Calculated properties

Q: What does r2SCAN meta-GGA give for TiInB [P-6m2]?
A: The calculated density is 6.38 g/cc, the signed distance to the hull of all other phases (positive above) is 59 meV per atom, the atomisation energy per atom is 5.06 eV per atom and the density of states at the Fermi level is 0.38 per eV per atom.

Q: What does r2SCAN meta-GGA give for Ti2OsO6 [Pbcn]?
A: The calculated density is 6.75 g/cc, the signed distance to the hull of all other phases (positive above) is 65 meV per atom and the atomisation energy per atom is 6.34 eV per atom.

Q: What does r2SCAN meta-GGA give for β-SO3 [P21/c]?
A: The calculated density is 2.38 g/cc, the signed distance to the hull of all other phases (positive above) is -185 meV per atom and the atomisation energy per atom is 3.99 eV per atom.
As measured, it has a density of 2.42 g/cm³ (asbestos-like form). As measured, SO3 (phase not stated) has a cohesive energy of 1480.8 kJ/mol (enthalpy of atomisation at 298.15 K).

Q: What does r2SCAN+rVV10 give for K16ZnO2(CN2)7 [C2/m]?
A: The calculated density is 2.34 g/cc, the signed distance to the hull of all other phases (positive above) is 15 meV per atom and the atomisation energy per atom is 4.31 eV per atom.

Q: What does r2SCAN meta-GGA give for FrSm63 [Fm-3m]?
A: The calculated density is 7.34 g/cc and the density of states at the Fermi level is 1.27 per eV per atom.

Task: estimate the r2SCAN meta-GGA result for NaSc9N9 [P4/mmm].
Answer: calculated density 3.94 g/cc, signed distance to the hull of all other phases (positive above) 77 meV per atom, atomisation energy per atom 6.22 eV per atom and density of states at the Fermi level 0.07 per eV per atom

Task: estimate the r2SCAN meta-GGA result for Bi2IrO6 [P42/mnm].
Answer: calculated density 9.25 g/cc, signed distance to the hull of all other phases (positive above) 57 meV per atom, atomisation energy per atom 4.20 eV per atom and density of states at the Fermi level 0.17 per eV per atom

Q: What does r2SCAN+rVV10 give for InGa2Te3 [C2/m]?
A: The calculated density is 5.44 g/cc, the signed distance to the hull of all other phases (positive above) is 17 meV per atom and the atomisation energy per atom is 3.09 eV per atom.

Task: estimate the r2SCAN meta-GGA result for BaHfZrOs3PtAl2 [Pmmn].
Answer: calculated density 11.47 g/cc, signed distance to the hull of all other phases (positive above) 68 meV per atom, atomisation energy per atom 6.36 eV per atom and density of states at the Fermi level 0.39 per eV per atom

Task: estimate the optB86b-vdW result for Ga6SbIO14F2 [Imm2].
Answer: calculated density 5.99 g/cc and signed distance to the hull of all other phases (positive above) 17 meV per atom

Q: What does r2SCAN+rVV10 give for Ba(O2)2 [Immm]?
A: The calculated density is 4.08 g/cc, the signed distance to the hull of all other phases (positive above) is 92 meV per atom, the atomisation energy per atom is 3.96 eV per atom and the density of states at the Fermi level is 0.29 per eV per atom.

Task: estimate the r2SCAN meta-GGA result for RuOF2 [Cc].
Answer: calculated density 5.41 g/cc, signed distance to the hull of all other phases (positive above) -4 meV per atom and atomisation energy per atom 4.38 eV per atom

Task: estimate the r2SCAN+rVV10 result for Ge [Cmcm].
Answer: calculated density 4.95 g/cc, signed distance to the hull of all other phases (positive above) 115 meV per atom and atomisation energy per atom 3.95 eV per atom
In the lab, Ge (Fd-3m) shows a cohesive energy of 3.87 eV per atom (bulk 3D crystal). In the lab, Ge (diamond cubic, Fd-3m) shows a density of 5.323 g/cm³ (293 K).

Task: estimate the r2SCAN+U result for Mg5VO6 [C2/m].
Answer: calculated density 3.93 g/cc and signed distance to the hull of all other phases (positive above) 10 meV per atom

Q: What does r2SCAN meta-GGA give for BaCa2O3 [P-3m1]?
A: The calculated density is 4.58 g/cc, the signed distance to the hull of all other phases (positive above) is 88 meV per atom and the atomisation energy per atom is 5.43 eV per atom.

Task: estimate the r2SCAN meta-GGA result for Al2N [R3m].
Answer: calculated density 2.92 g/cc, atomisation energy per atom 4.99 eV per atom and density of states at the Fermi level 0.118 per eV per atom